Q: What does DLPNO-CCSD(T)/CBS//B3LYP-D4 plus ωB97M-V/SMD solvation with no outer waters give for Cl⁻ binding to [AuCl<sub>2</sub>(H<sub>2</sub>O)<sub>2</sub>]⁺ in water (giving [AuCl<sub>3</sub>(H<sub>2</sub>O)] + H<sub>2</sub>O) (remark: the same calculation in ωB97M-V/SMD missed its lab check; the method's mean absolute error on like measurements is 9.5 log units)?
A: The log₁₀ K<sub>bind</sub> (25 °C) is 20.6.

Q: What does r2SCAN-D4/SMD//B3LYP-D4 with no outer waters give for the aqueous complexation of [Ag(H<sub>2</sub>O)<sub>5</sub>]⁺ by S<sub>2</sub>O<sub>3</sub>²⁻ yielding [Ag(S<sub>2</sub>O<sub>3</sub>)(H<sub>2</sub>O)]⁻ + 4 H<sub>2</sub>O (ligand, in any protonation state: thiosulfate) (remark: the same calculation in ωB97M-V/SMD missed its lab check; the method's mean absolute error on like measurements is 8.8 log units; a structure keeps a stray imaginary mode)?
A: The log₁₀ K<sub>bind</sub> (25 °C) is 18.5.

Task: estimate the DLPNO-CCSD(T)/CBS//B3LYP-D4 plus ωB97M-V/SMD solvation with no outer waters result for [Ga(H<sub>2</sub>O)<sub>6</sub>]^3+ + C<sub>4</sub>H<sub>4</sub>NO<sub>2</sub>^- <=> [Ga(C<sub>4</sub>H<sub>5</sub>NO<sub>2</sub>)(OH)(H<sub>2</sub>O)<sub>4</sub>]^2+ + H<sub>2</sub>O (aqueous) (ligand, in any protonation state: succinimidate) (remark: the same calculation in ωB97M-V/SMD missed its lab check; the method's mean absolute error on like measurements is 9.5 log units).
Answer: log₁₀ K<sub>bind</sub> (25 °C) 16.2

Task: estimate the LC-ωPBE-D3(BJ)/SMD//B3LYP-D4 with no outer waters result for the aqueous equilibrium [Zn(H2O)6]²⁺ + C3H10N2 ⇌ [Zn(C3H10N2)(H2O)4]²⁺ + 2 H2O (ligand, in any protonation state: 1,3-diaminopropane) (remark: the same calculation in ωB97M-V/SMD missed its lab check; the method's mean absolute error on like measurements is 8.8 log units).
Answer: log₁₀ K<sub>bind</sub> (25 °C) 13.2

Task: estimate the r2SCAN-D4/SMD//B3LYP-D4 with 12 explicit outer waters result for the aqueous complexation of [Ga(C<sub>2</sub>O<sub>4</sub>)(H<sub>2</sub>O)<sub>4</sub>]⁺ by C<sub>2</sub>O<sub>4</sub>²⁻ yielding [Ga(C<sub>2</sub>O<sub>4</sub>)<sub>2</sub>(H<sub>2</sub>O)<sub>2</sub>]⁻ + 2 H<sub>2</sub>O (ligand, in any protonation state: oxalate) (remark: the same calculation in ωB97M-V/SMD missed its lab check; the method's mean absolute error on like measurements is 1.9 log units).
Answer: log₁₀ K<sub>bind</sub> (25 °C) 4.8

Task: estimate the ωB97M-V/C-PCM//B3LYP-D4 with no outer waters result for complex formation in aqueous solution according to [Cu(C<sub>3</sub>H<sub>4</sub>N<sub>2</sub>)(H<sub>2</sub>O)<sub>2</sub>]⁺ + C<sub>3</sub>H<sub>4</sub>N<sub>2</sub> ⇄ [Cu(C<sub>3</sub>H<sub>4</sub>N<sub>2</sub>)<sub>2</sub>]⁺ + 2 H<sub>2</sub>O (ligand, in any protonation state: imidazole) (remark: the same calculation in ωB97M-V/SMD missed its lab check).
Answer: log₁₀ K<sub>bind</sub> (25 °C) 8.3

Q: What does PBE0-D3(BJ)/SMD//B3LYP-D4 with no outer waters give for the aqueous equilibrium [AlF3(H2O)3] + F⁻ ⇌ [AlF4(H2O)2]⁻ + H2O (remark: the same calculation in ωB97M-V/SMD missed its lab check; the method's mean absolute error on like measurements is 8.8 log units)?
A: The log₁₀ K<sub>bind</sub> (25 °C) is 15.6.

Task: estimate the r2SCAN-D4/SMD//B3LYP-D4 with no outer waters result for aqueous complex formation ([Ba(H<sub>2</sub>O)<sub>9</sub>]^2+ + C<sub>4</sub>H<sub>4</sub>O<sub>6</sub>^2- = [Ba(C<sub>4</sub>H<sub>4</sub>O<sub>6</sub>)(H<sub>2</sub>O)<sub>7</sub>] + 2 H<sub>2</sub>O) (ligand, in any protonation state: L-tartrate) (remark: the same calculation in ωB97M-V/SMD missed its lab check; the method's mean absolute error on like measurements is 8.8 log units).
Answer: log₁₀ K<sub>bind</sub> (25 °C) 2.5

Task: estimate the r2SCAN-D4/SMD//B3LYP-D4 with no outer waters result for the reaction of [Ru(H<sub>2</sub>O)<sub>6</sub>]³⁺ with C<sub>3</sub>H<sub>4</sub>N<sub>2</sub> in water to yield [Ru(C<sub>3</sub>H<sub>4</sub>N<sub>2</sub>)(H<sub>2</sub>O)<sub>5</sub>]³⁺ and H<sub>2</sub>O (ligand, in any protonation state: pyrazole) (remark: the same calculation in ωB97M-V/SMD missed its lab check; the method's mean absolute error on like measurements is 8.8 log units).
Answer: log₁₀ K<sub>bind</sub> (25 °C) 11.3

Q: What does r2SCAN-D4/SMD//B3LYP-D4 with 12 explicit outer waters give for the aqueous equilibrium [In(H2O)6]³⁺ + CO3²⁻ ⇌ [In(HCO3)(OH)(H2O)4]⁺ + H2O (ligand, in any protonation state: carbonate) (remark: the same calculation in ωB97M-V/SMD missed its lab check; the method's mean absolute error on like measurements is 1.9 log units)?
A: The log₁₀ K<sub>bind</sub> (25 °C) is 12.6.

Task: estimate the PBE0-D3(BJ)/SMD//B3LYP-D4 with 12 explicit outer waters result for the reaction of [In(H<sub>2</sub>O)<sub>6</sub>]³⁺ with C<sub>2</sub>H<sub>3</sub>N in water to yield [In(C<sub>2</sub>H<sub>3</sub>N)(H<sub>2</sub>O)<sub>5</sub>]³⁺ and H<sub>2</sub>O (ligand, in any protonation state: acetonitrile) (remark: the same calculation in ωB97M-V/SMD missed its lab check; the method's mean absolute error on like measurements is 2.2 log units).
Answer: log₁₀ K<sub>bind</sub> (25 °C) 0.0

Task: estimate the PBE0-D3(BJ)/SMD//B3LYP-D4 with 12 explicit outer waters result for the reaction [Cu(C<sub>3</sub>H<sub>4</sub>N<sub>2</sub>)(OH)] + C<sub>3</sub>H<sub>3</sub>N<sub>2</sub>⁻ ⇌ [Cu(C<sub>3</sub>H<sub>3</sub>N<sub>2</sub>)<sub>2</sub>]⁻ + H<sub>2</sub>O in aqueous solution (ligand, in any protonation state: imidazole) (remark: the same calculation in ωB97M-V/SMD missed its lab check; the method's mean absolute error on like measurements is 2.2 log units).
Answer: log₁₀ K<sub>bind</sub> (25 °C) 4.2

Task: estimate the ωB97M-V/SMD//B3LYP-D4 with no outer waters result for the aqueous equilibrium [Ga(H2O)6]³⁺ + S2O3²⁻ ⇌ [Ga(S2O3)(H2O)5]⁺ + H2O (ligand, in any protonation state: thiosulfate) (remark: this method missed its lab check; the method's mean absolute error on like measurements is 8.1 log units).
Answer: log₁₀ K<sub>bind</sub> (25 °C) 15.9 and Δ<sub>r</sub>G⦵(25 °C) -90.8 kJ/mol

Task: estimate the ωB97M-V/C-PCM//B3LYP-D4 with no outer waters result for the aqueous equilibrium [Zn(SO4)(H2O)5] + SO4²⁻ ⇌ [Zn(SO4)2(H2O)4]²⁻ + H2O (ligand, in any protonation state: sulfate) (remark: the same calculation in ωB97M-V/SMD missed its lab check).
Answer: log₁₀ K<sub>bind</sub> (25 °C) 11.8

Q: What does ωB97M-V/C-PCM//B3LYP-D4 with no outer waters give for the aqueous equilibrium [Ru(H2O)6]³⁺ + P2O7⁴⁻ ⇌ [Ru(P2O7)(H2O)4]⁻ + 2 H2O (ligand, in any protonation state: pyrophosphate) (remark: the same calculation in ωB97M-V/SMD missed its lab check)?
A: The log₁₀ K<sub>bind</sub> (25 °C) is 76.2.

Q: What does r2SCAN-D4/SMD//B3LYP-D4 with 12 explicit outer waters give for aqueous complex formation ([Hg(H<sub>2</sub>O)<sub>6</sub>]^2+ + C<sub>2</sub>O<sub>4</sub>^2- = [Hg(C<sub>2</sub>O<sub>4</sub>)(H<sub>2</sub>O)<sub>3</sub>] + 3 H<sub>2</sub>O) (ligand, in any protonation state: oxalate) (remark: the same calculation in ωB97M-V/SMD missed its lab check; the method's mean absolute error on like measurements is 1.9 log units)?
A: The log₁₀ K<sub>bind</sub> (25 °C) is 7.5.

Q: What does ωB97M-V/SMD//B3LYP-D4 with 12 explicit outer waters plus a DLPNO-CCSD(T) correction found without them give for the solution-phase binding step Cl⁻ + [SnCl<sub>5</sub>(H<sub>2</sub>O)]⁻ ⇄ [SnCl<sub>6</sub>]²⁻ + H<sub>2</sub>O (solvent: water) (remark: the same calculation in ωB97M-V/SMD missed its lab check; the method's mean absolute error on like measurements is 2.3 log units)?
A: The log₁₀ K<sub>bind</sub> (25 °C) is -2.5.

Q: What does ωB97M-V/SMD//B3LYP-D4 with no outer waters give for the aqueous equilibrium [Cd(HO2)2(H2O)4] + HO2⁻ ⇌ [Cd(HO2)3(H2O)2]⁻ + 2 H2O (ligand, in any protonation state: peroxide) (remark: this method missed its lab check; the method's mean absolute error on like measurements is 8.1 log units)?
A: The log₁₀ K<sub>bind</sub> (25 °C) is 6.7 and the Δ<sub>r</sub>G⦵(25 °C) is -38.3 kJ/mol.

Task: estimate the r2SCAN-D4/SMD//B3LYP-D4 with 12 explicit outer waters result for the aqueous equilibrium [Bi(H2O)8]³⁺ + C6H5O7³⁻ ⇌ [Bi(C6H5O7)(H2O)4] + 4 H2O (ligand, in any protonation state: citrate) (remark: the same calculation in ωB97M-V/SMD missed its lab check; the method's mean absolute error on like measurements is 1.9 log units).
Answer: log₁₀ K<sub>bind</sub> (25 °C) 19.0

Q: What does ωB97M-V/SMD//B3LYP-D4 with 12 explicit outer waters plus a DLPNO-CCSD(T) correction found without them give for the reaction of [Zn(H<sub>2</sub>O)<sub>6</sub>]²⁺ with C<sub>3</sub>H<sub>5</sub>O<sub>3</sub>⁻ in water to give [Zn(C<sub>3</sub>H<sub>5</sub>O<sub>3</sub>)(H<sub>2</sub>O)<sub>5</sub>]⁺ and H<sub>2</sub>O (ligand, in any protonation state: L-lactate) (remark: the same calculation in ωB97M-V/SMD missed its lab check; the method's mean absolute error on like measurements is 2.3 log units)?
A: The log₁₀ K<sub>bind</sub> (25 °C) is 4.3.

Task: estimate the ωB97M-V/SMD//B3LYP-D4 with no outer waters result for the conversion of aqueous [Mn(H<sub>2</sub>O)<sub>6</sub>]²⁺ to [Mn(NH<sub>3</sub>)(H<sub>2</sub>O)<sub>6</sub>]²⁺ by uptake of one NH<sub>3</sub> (remark: this method missed its lab check; the method's mean absolute error on like measurements is 8.1 log units).
Answer: log₁₀ K<sub>bind</sub> (25 °C) 0.0 and Δ<sub>r</sub>G⦵(25 °C) -0.1 kJ/mol

Task: estimate the PBE0-D3(BJ)/SMD//B3LYP-D4 with 12 explicit outer waters result for the aqueous equilibrium [Co(H2O)6]²⁺ + SO4²⁻ ⇌ [Co(SO4)(H2O)5] + H2O (ligand, in any protonation state: sulfate) (remark: the same calculation in ωB97M-V/SMD missed its lab check; the method's mean absolute error on like measurements is 2.2 log units).
Answer: log₁₀ K<sub>bind</sub> (25 °C) 6.3

Q: What does PBE0-D3(BJ)/SMD//B3LYP-D4 with 12 explicit outer waters give for the aqueous equilibrium [GeF3]⁻ + F⁻ ⇌ [GeF4]²⁻ (remark: the same calculation in ωB97M-V/SMD missed its lab check; the method's mean absolute error on like measurements is 2.2 log units)?
A: The log₁₀ K<sub>bind</sub> (25 °C) is -6.0.

Q: What does r2SCAN-D4/SMD//B3LYP-D4 with 12 explicit outer waters give for the complexation reaction [GaCl<sub>3</sub>(H<sub>2</sub>O)] + Cl⁻ ⇌ [GaCl<sub>4</sub>]⁻ + H<sub>2</sub>O in aqueous solution (remark: the same calculation in ωB97M-V/SMD missed its lab check; the method's mean absolute error on like measurements is 1.9 log units)?
A: The log₁₀ K<sub>bind</sub> (25 °C) is -5.3.

Q: What does PBE0-D3(BJ)/SMD//B3LYP-D4 with no outer waters give for the anation of [RuF5(H2O)]⁻ by F⁻ to [RuF6]²⁻ in aqueous media (leaving group H2O) (remark: the same calculation in ωB97M-V/SMD missed its lab check; the method's mean absolute error on like measurements is 8.8 log units)?
A: The log₁₀ K<sub>bind</sub> (25 °C) is 13.5.

Q: What does r2SCAN-D4/SMD//B3LYP-D4 with 12 explicit outer waters give for the displacement of 2 H<sub>2</sub>O from [Sn(H<sub>2</sub>O)<sub>5</sub>]²⁺(aq) by H<sub>3</sub>SiO<sub>4</sub>⁻(aq) to form [Sn(H<sub>3</sub>SiO<sub>4</sub>)(H<sub>2</sub>O)<sub>3</sub>]⁺(aq) (ligand, in any protonation state: silicate) (remark: the same calculation in ωB97M-V/SMD missed its lab check; the method's mean absolute error on like measurements is 1.9 log units)?
A: The log₁₀ K<sub>bind</sub> (25 °C) is 4.6.

Q: What does ωB97M-V/C-PCM//B3LYP-D4 with no outer waters give for the aqueous equilibrium [Cu(H2O)6]²⁺ + C6H4NO2⁻ ⇌ [Cu(C6H4NO2)(H2O)4]⁺ + 2 H2O (ligand, in any protonation state: picolinate) (remark: the same calculation in ωB97M-V/SMD missed its lab check)?
A: The log₁₀ K<sub>bind</sub> (25 °C) is 22.0.

Task: estimate the PBE0-D3(BJ)/SMD//B3LYP-D4 with 12 explicit outer waters result for the solution equilibrium [Al(H<sub>2</sub>O)<sub>6</sub>]^3+ + C<sub>6</sub>H<sub>4</sub>NO<sub>2</sub>^- <=> [Al(C<sub>6</sub>H<sub>4</sub>NO<sub>2</sub>)(H<sub>2</sub>O)<sub>4</sub>]^2+ + 2 H<sub>2</sub>O with water as the solvent (ligand, in any protonation state: picolinate) (remark: the same calculation in ωB97M-V/SMD missed its lab check; the method's mean absolute error on like measurements is 2.2 log units).
Answer: log₁₀ K<sub>bind</sub> (25 °C) 8.7

Task: estimate the ωB97M-V/SMD//B3LYP-D4 with no outer waters result for the aqueous equilibrium [Ni(H2O)6]²⁺ + C4H5NO4²⁻ ⇌ [Ni(C4H5NO4)(H2O)3] + 3 H2O (ligand, in any protonation state: L-aspartate) (remark: this method missed its lab check; the method's mean absolute error on like measurements is 8.1 log units).
Answer: log₁₀ K<sub>bind</sub> (25 °C) 22.6 and Δ<sub>r</sub>G⦵(25 °C) -129.1 kJ/mol

Q: What does ωB97M-V/SMD//B3LYP-D4 with no outer waters give for [Co(H<sub>2</sub>O)<sub>6</sub>]²⁺ + C<sub>7</sub>H<sub>6</sub>N<sub>2</sub> ⇌ [Co(C<sub>7</sub>H<sub>6</sub>N<sub>2</sub>)(H<sub>2</sub>O)<sub>5</sub>]²⁺ + H<sub>2</sub>O in water (ligand, in any protonation state: benzimidazole) (remark: this method missed its lab check; the method's mean absolute error on like measurements is 8.1 log units)?
A: The log₁₀ K<sub>bind</sub> (25 °C) is 1.9 and the Δ<sub>r</sub>G⦵(25 °C) is -10.8 kJ/mol.

Q: What does ωB97M-V/SMD//B3LYP-D4 with no outer waters give for the ligand substitution reaction of [Sr(H<sub>2</sub>O)<sub>9</sub>]²⁺ with C<sub>6</sub>H<sub>5</sub>O<sub>7</sub>³⁻ that produces [Sr(C<sub>6</sub>H<sub>5</sub>O<sub>7</sub>)(H<sub>2</sub>O)<sub>5</sub>]⁻ and 4 H<sub>2</sub>O in aqueous medium (ligand, in any protonation state: citrate) (remark: this method missed its lab check; the method's mean absolute error on like measurements is 8.1 log units)?
A: The log₁₀ K<sub>bind</sub> (25 °C) is 12.5 and the Δ<sub>r</sub>G⦵(25 °C) is -71.6 kJ/mol.

Q: What does ωB97M-V/C-PCM//B3LYP-D4 with no outer waters give for complex formation in aqueous solution according to [Ag(H<sub>2</sub>O)<sub>5</sub>]⁺ + C<sub>2</sub>H<sub>8</sub>N<sub>2</sub> ⇄ [Ag(C<sub>2</sub>H<sub>8</sub>N<sub>2</sub>)(H<sub>2</sub>O)<sub>2</sub>]⁺ + 3 H<sub>2</sub>O (ligand, in any protonation state: ethylenediamine) (remark: the same calculation in ωB97M-V/SMD missed its lab check; a structure keeps a stray imaginary mode)?
A: The log₁₀ K<sub>bind</sub> (25 °C) is 10.1.